Computed values

| crystal | space group | system | functional | remark | result |
|---|---|---|---|---|---|
| TiPdSi | Pnma | r2SCAN structure, axes b < a < c | r²SCAN+SOC + Boltzmann transport with a constant relaxation time | the same calculation in r2SCAN missed its lab check on Hall coefficients for a constant mean free path; a component's sign depends on the scattering that is assumed | ordinary low-field Hall coefficient R$_H$ for B ∥ a at 295 K (negative for electrons) -30.8 ×10⁻¹⁰ m³/C; 295 K ordinary Hall coeff. (low field, B along b, − for electrons, + for holes) 59.5 ×10⁻¹⁰ m³/C; initial slope dρ_H/dB of the ordinary Hall resistivity at 295 K for B ∥ c (negative if electron-like) -12.8 ×10⁻¹⁰ m³/C; direction-averaged ordinary low-field Hall coefficient R$_H$ at 295 K (negative for electrons) 5.29 ×10⁻¹⁰ m³/C |
| PbSr | Cmcm | r2SCAN cell and atomic positions, with b > a > c | r²SCAN+SOC + Boltzmann transport with a constant relaxation time | the same calculation in r2SCAN missed its lab check on Hall coefficients for a constant mean free path; a component's sign depends on the scattering that is assumed; so anisotropic that a polycrystal's value can lie far from the mean | ordinary low-field Hall coefficient R$_H$ for B ∥ a at 295 K (negative for electrons) -16.2 ×10⁻¹⁰ m³/C; 295 K ordinary Hall coeff. (low field, B along b, − for electrons, + for holes) 9.66 ×10⁻¹⁰ m³/C; initial slope dρ_H/dB of the ordinary Hall resistivity at 295 K for B ∥ c (negative if electron-like) -5.25 ×10⁻¹⁰ m³/C; direction-averaged ordinary low-field Hall coefficient R$_H$ at 295 K (negative for electrons) -3.93 ×10⁻¹⁰ m³/C |
| Au$_2$Ba | P6/mmm | - | RPBE + Boltzmann transport with electron-phonon scattering | the same calculation in r2SCAN missed its lab check on Hall coefficients for a constant mean free path | ordinary low-field Hall coefficient R$_H$ for B ∥ a at 295 K (negative for electrons) -8.86 ×10⁻¹⁰ m³/C; initial slope dρ_H/dB of the ordinary Hall resistivity at 295 K for B ∥ c (negative if electron-like) -8.72 ×10⁻¹⁰ m³/C; direction-averaged ordinary low-field Hall coefficient R$_H$ at 295 K (negative for electrons) -8.81 ×10⁻¹⁰ m³/C; phonon-limited μ$_H$ at 295 K (from directional averages) 40 cm²/(V s) |
| BaAl2Si2 | I4/mmm | r2SCAN structure | LAK + Boltzmann transport with a constant relaxation time | the same calculation in r2SCAN missed its lab check on Hall coefficients for a constant mean free path; a component's sign depends on the scattering that is assumed | ordinary low-field Hall coefficient R$_H$ for B ∥ a at 295 K (negative for electrons) 9.69 ×10⁻¹⁰ m³/C; initial slope dρ_H/dB of the ordinary Hall resistivity at 295 K for B ∥ c (negative if electron-like) -5.86 ×10⁻¹⁰ m³/C; direction-averaged ordinary low-field Hall coefficient R$_H$ at 295 K (negative for electrons) 4.51 ×10⁻¹⁰ m³/C |
| Al$_2$Ag$_3$La | P6/mmm | r2SCAN-optimized geometry | LAK + Boltzmann transport with a constant relaxation time | the same calculation in r2SCAN missed its lab check on Hall coefficients for a constant mean free path | ordinary low-field Hall coefficient R$_H$ for B ∥ a at 295 K (negative for electrons) 0.170 ×10⁻¹⁰ m³/C; initial slope dρ_H/dB of the ordinary Hall resistivity at 295 K for B ∥ c (negative if electron-like) 5.17 ×10⁻¹⁰ m³/C; direction-averaged ordinary low-field Hall coefficient R$_H$ at 295 K (negative for electrons) 1.84 ×10⁻¹⁰ m³/C |
| Sn$_4$Li$_5$Na | R3m | r2SCAN-optimized geometry | r²SCAN + Boltzmann transport with a constant mean free path | this method missed its lab check | ordinary low-field Hall coefficient R$_H$ for B ∥ a at 295 K (negative for electrons) -12.6 ×10⁻¹⁰ m³/C; initial slope dρ_H/dB of the ordinary Hall resistivity at 295 K for B ∥ c (negative if electron-like) -5.00 ×10⁻¹⁰ m³/C; direction-averaged ordinary low-field Hall coefficient R$_H$ at 295 K (negative for electrons) -10.1 ×10⁻¹⁰ m³/C |
| HfCo2Si2 | I4/mmm | r2SCAN structure | r²SCAN+SOC + Boltzmann transport with a constant relaxation time | the same calculation in r2SCAN missed its lab check on Hall coefficients for a constant mean free path; a component's sign depends on the scattering that is assumed | ordinary low-field Hall coefficient R$_H$ for B ∥ a at 295 K (negative for electrons) 1.35 ×10⁻¹⁰ m³/C; initial slope dρ_H/dB of the ordinary Hall resistivity at 295 K for B ∥ c (negative if electron-like) 1.36 ×10⁻¹⁰ m³/C; direction-averaged ordinary low-field Hall coefficient R$_H$ at 295 K (negative for electrons) 1.36 ×10⁻¹⁰ m³/C |
| YPt2B | P6222 | r2SCAN structure | r²SCAN+SOC + Boltzmann transport with a constant mean free path | the same calculation in r2SCAN missed its lab check; the mean Hall coefficient's sign depends on the scattering that is assumed | ordinary low-field Hall coefficient R$_H$ for B ∥ a at 295 K (negative for electrons) 12.7 ×10⁻¹⁰ m³/C; initial slope dρ_H/dB of the ordinary Hall resistivity at 295 K for B ∥ c (negative if electron-like) -11.1 ×10⁻¹⁰ m³/C; direction-averaged ordinary low-field Hall coefficient R$_H$ at 295 K (negative for electrons) 4.73 ×10⁻¹⁰ m³/C |
| Ta2Be | I4/mcm | r2SCAN structure | HSE06 + Boltzmann transport with a constant mean free path | the same calculation in r2SCAN missed its lab check | ordinary low-field Hall coefficient R$_H$ for B ∥ a at 295 K (negative for electrons) 1.98 ×10⁻¹⁰ m³/C; initial slope dρ_H/dB of the ordinary Hall resistivity at 295 K for B ∥ c (negative if electron-like) 6.79 ×10⁻¹⁰ m³/C; direction-averaged ordinary low-field Hall coefficient R$_H$ at 295 K (negative for electrons) 3.59 ×10⁻¹⁰ m³/C |
| Pd$_4$Sc$_5$Si$_6$ | Immm | crystal structure from r²SCAN, cell edges a, b, c in order of increasing length | PBEsol + Boltzmann transport with a constant relaxation time | the same calculation in r2SCAN missed its lab check on Hall coefficients for a constant mean free path; so anisotropic that a polycrystal's value can lie far from the mean | ordinary low-field Hall coefficient R$_H$ for B ∥ a at 295 K (negative for electrons) -9.00 ×10⁻¹⁰ m³/C; 295 K ordinary Hall coeff. (low field, B along b, − for electrons, + for holes) 12.1 ×10⁻¹⁰ m³/C; initial slope dρ_H/dB of the ordinary Hall resistivity at 295 K for B ∥ c (negative if electron-like) 17.7 ×10⁻¹⁰ m³/C; direction-averaged ordinary low-field Hall coefficient R$_H$ at 295 K (negative for electrons) 6.91 ×10⁻¹⁰ m³/C |
| Sn$_4$Rh | I4$_1$/acd | r2SCAN-optimized geometry | PBEsol + Boltzmann transport with a constant mean free path | the same calculation in r2SCAN missed its lab check; a component's sign depends on the scattering that is assumed | ordinary low-field Hall coefficient R$_H$ for B ∥ a at 295 K (negative for electrons) 2.74 ×10⁻¹⁰ m³/C; initial slope dρ_H/dB of the ordinary Hall resistivity at 295 K for B ∥ c (negative if electron-like) 0.112 ×10⁻¹⁰ m³/C; direction-averaged ordinary low-field Hall coefficient R$_H$ at 295 K (negative for electrons) 1.86 ×10⁻¹⁰ m³/C |
| AlTaNi$_2$ | Fm$\bar{3}$m | r2SCAN-optimized geometry | PBEsol + Boltzmann transport with a constant relaxation time | the same calculation in r2SCAN missed its lab check on Hall coefficients for a constant mean free path; the lattice has imaginary phonons at 295 K in one or more functionals | ordinary R$_H$ at 295 K (low-field limit, negative if electron-like) 1.37 ×10⁻¹⁰ m³/C |
| Sr$_2$N | R$\bar{3}$m | r2SCAN-optimized geometry | r²SCAN + Boltzmann transport with a constant mean free path | this method missed its lab check; without dispersion, so weakly bound layers or chains may lie too far apart; so anisotropic that a polycrystal's value can lie far from the mean | ordinary low-field Hall coefficient R$_H$ for B ∥ a at 295 K (negative for electrons) -3.21 ×10⁻¹⁰ m³/C; initial slope dρ_H/dB of the ordinary Hall resistivity at 295 K for B ∥ c (negative if electron-like) -5.42 ×10⁻¹⁰ m³/C; direction-averaged ordinary low-field Hall coefficient R$_H$ at 295 K (negative for electrons) -3.95 ×10⁻¹⁰ m³/C |
| Ru$_3$La$_2$Ge$_5$ | Ibam | r2SCAN cell and atomic positions, with b > a > c | PBEsol + Boltzmann transport with a constant mean free path | the same calculation in r2SCAN missed its lab check; so anisotropic that a polycrystal's value can lie far from the mean | ordinary low-field Hall coefficient R$_H$ for B ∥ a at 295 K (negative for electrons) 3.76 ×10⁻¹⁰ m³/C; 295 K ordinary Hall coeff. (low field, B along b, − for electrons, + for holes) 53.0 ×10⁻¹⁰ m³/C; initial slope dρ_H/dB of the ordinary Hall resistivity at 295 K for B ∥ c (negative if electron-like) -0.638 ×10⁻¹⁰ m³/C; direction-averaged ordinary low-field Hall coefficient R$_H$ at 295 K (negative for electrons) 18.7 ×10⁻¹⁰ m³/C |
| L10 IrNb | - | r2SCAN-optimized geometry | r²SCAN+SOC + Boltzmann transport with a constant mean free path | the same calculation in r2SCAN missed its lab check; the lattice has imaginary phonons at 295 K in one or more functionals | ordinary low-field Hall coefficient R$_H$ for B ∥ a at 295 K (negative for electrons) 0.906 ×10⁻¹⁰ m³/C; initial slope dρ_H/dB of the ordinary Hall resistivity at 295 K for B ∥ c (negative if electron-like) 0.602 ×10⁻¹⁰ m³/C; direction-averaged ordinary low-field Hall coefficient R$_H$ at 295 K (negative for electrons) 0.805 ×10⁻¹⁰ m³/C |
| PbCa | P4/mmm | r2SCAN-optimized geometry | LAK + Boltzmann transport with a constant mean free path | the same calculation in r2SCAN missed its lab check; the lattice has imaginary phonons at 295 K in one or more functionals; the mean Hall coefficient's sign depends on the scattering that is assumed; so anisotropic that a polycrystal's value can lie far from the mean | ordinary low-field Hall coefficient R$_H$ for B ∥ a at 295 K (negative for electrons) 2.64 ×10⁻¹⁰ m³/C; initial slope dρ_H/dB of the ordinary Hall resistivity at 295 K for B ∥ c (negative if electron-like) -0.919 ×10⁻¹⁰ m³/C; direction-averaged ordinary low-field Hall coefficient R$_H$ at 295 K (negative for electrons) 1.46 ×10⁻¹⁰ m³/C |
| Rh$_8$Sr$_3$B$_6$ | Fmmm | crystal structure from r²SCAN, cell edges a, b, c in order of increasing length | LAK + Boltzmann transport with a constant mean free path | the same calculation in r2SCAN missed its lab check | ordinary low-field Hall coefficient R$_H$ for B ∥ a at 295 K (negative for electrons) 6.31 ×10⁻¹⁰ m³/C; 295 K ordinary Hall coeff. (low field, B along b, − for electrons, + for holes) 2.10 ×10⁻¹⁰ m³/C; initial slope dρ_H/dB of the ordinary Hall resistivity at 295 K for B ∥ c (negative if electron-like) 4.23 ×10⁻¹⁰ m³/C; direction-averaged ordinary low-field Hall coefficient R$_H$ at 295 K (negative for electrons) 4.21 ×10⁻¹⁰ m³/C |
| CuHf$_4$Si$_4$ | C2/m | r2SCAN-optimized geometry with lattice parameters b < c < a | LAK + Boltzmann transport with a constant mean free path | the same calculation in r2SCAN missed its lab check | direction-averaged ordinary low-field Hall coefficient R$_H$ at 295 K (negative for electrons) 6.37 ×10⁻¹⁰ m³/C |
| GaPd$_5$As | P4/mmm | r2SCAN-optimized geometry | HSE06 + Boltzmann transport with a constant relaxation time | the same calculation in r2SCAN missed its lab check on Hall coefficients for a constant mean free path | ordinary low-field Hall coefficient R$_H$ for B ∥ a at 295 K (negative for electrons) 6.18 ×10⁻¹⁰ m³/C; initial slope dρ_H/dB of the ordinary Hall resistivity at 295 K for B ∥ c (negative if electron-like) 1.35 ×10⁻¹⁰ m³/C; direction-averaged ordinary low-field Hall coefficient R$_H$ at 295 K (negative for electrons) 4.57 ×10⁻¹⁰ m³/C |
| CuHfSiAs | P4/nmm | r2SCAN-optimized geometry | r²SCAN+SOC + Boltzmann transport with a constant relaxation time | the same calculation in r2SCAN missed its lab check on Hall coefficients for a constant mean free path; a component's sign depends on the scattering that is assumed; so anisotropic that a polycrystal's value can lie far from the mean | ordinary low-field Hall coefficient R$_H$ for B ∥ a at 295 K (negative for electrons) -2.56 ×10⁻¹⁰ m³/C; initial slope dρ_H/dB of the ordinary Hall resistivity at 295 K for B ∥ c (negative if electron-like) 5.03 ×10⁻¹⁰ m³/C; direction-averaged ordinary low-field Hall coefficient R$_H$ at 295 K (negative for electrons) -0.032 ×10⁻¹⁰ m³/C |
| Tl$_3$Lu$_5$ | P6$_3$/mcm | r2SCAN-optimized geometry | PBEsol + Boltzmann transport with a constant relaxation time | the same calculation in r2SCAN missed its lab check on Hall coefficients for a constant mean free path; the mean Hall coefficient's sign depends on the scattering that is assumed | ordinary low-field Hall coefficient R$_H$ for B ∥ a at 295 K (negative for electrons) -7.98 ×10⁻¹⁰ m³/C; initial slope dρ_H/dB of the ordinary Hall resistivity at 295 K for B ∥ c (negative if electron-like) 4.82 ×10⁻¹⁰ m³/C; direction-averaged ordinary low-field Hall coefficient R$_H$ at 295 K (negative for electrons) -3.71 ×10⁻¹⁰ m³/C |
| D022 NbAl$_3$ | - | - | PBEsol + Boltzmann transport with electron-phonon scattering | the same calculation in r2SCAN missed its lab check on Hall coefficients for a constant mean free path; the functionals disagree on the Hall coefficient's sign | ordinary low-field Hall coefficient R$_H$ for B ∥ a at 295 K (negative for electrons) -41.8 ×10⁻¹⁰ m³/C; initial slope dρ_H/dB of the ordinary Hall resistivity at 295 K for B ∥ c (negative if electron-like) 106 ×10⁻¹⁰ m³/C; direction-averaged ordinary low-field Hall coefficient R$_H$ at 295 K (negative for electrons) 7.50 ×10⁻¹⁰ m³/C |
| Ni$_3$Te$_2$ | P2$_1$/m | at the r2SCAN equilibrium geometry, lattice constants ordered b < a < c | LAK + Boltzmann transport with a constant mean free path | the same calculation in r2SCAN missed its lab check; a component's sign depends on the scattering that is assumed | direction-averaged ordinary low-field Hall coefficient R$_H$ at 295 K (negative for electrons) 1.10 ×10⁻¹⁰ m³/C |
| CdRuLa$_4$ | F$\bar{4}$3m | r2SCAN-optimized geometry | r²SCAN + Boltzmann transport with a constant mean free path | this method missed its lab check; the bands' parts of the mean Hall coefficient nearly cancel, so unequal scattering could change even its sign | ordinary R$_H$ at 295 K (low-field limit, negative if electron-like) -0.298 ×10⁻¹⁰ m³/C |